Calculated properties

formula  symmetry  system  method  remark  result
Ni₃CaSr  No. 156  -  WC  -  DOS within ~0.2 eV of E_F 0.893 states/eV per atom
FeCu8  I4/mmm  (001) surface, 5.3 Å film  HSE06  not the ground state  DOS within ~0.2 eV of E_F 0.336 states/eV per atom; largest local spin magnetic moment μ_spin 3.592 Bohr magnetons
Al₅Rh₂Hf  No. 139  -  r²SCAN+SOC  -  DOS within ~0.2 eV of E_F 0.426 states/eV per atom
Al₂Cr₃WC₂  No. 156  (112̄0) slab, 5.7 Å thin film  HSE06  -  DOS within ~0.2 eV of E_F 0.215 states/eV per atom; spin polarization near the Fermi level -7.92 %; largest local spin magnetic moment μ_spin 2.645 Bohr magnetons
Mo₂Nb  No. 164  (101̄0) slab, 11.6 Å thin film  PBEsol  -  DOS within ~0.2 eV of E_F 0.771 states/eV per atom
GaIn₂AgSc₄  No. 166  (101̄0) slab, 7.0 Å thin film  PBEsol  -  DOS within ~0.2 eV of E_F 0.927 states/eV per atom
Sc₂SiS  No. 166  -  r2SCAN  -  DOS within ~0.2 eV of E_F 0.263 states/eV per atom; Fermi-surface average of v_F 4.877 10⁵ m/s
Ag₅La₄Sr  -  thin (110)-oriented layer, approx. thickness 8 Å, Au instead of the outermost Ag  r2SCAN  -  DOS within ~0.2 eV of E_F 0.890 states/eV per atom